First-principles data

FrInO2 (I-42d), neutral Fr vacancy, 32-atom cell, from the pure elements by PBEsol => energy of formation 3.5 eV
Mg4Ag3 intermetallic (No. 148), neutral Ag-on-Mg antisite defect (Ag_Mg) (next to 6 Ag and 2 Mg), 28-atom cell, Ag-rich by vdW-DF-cx (remark: doubtful: it includes the strain energy of another functional's geometry) => energy of formation -0.3 eV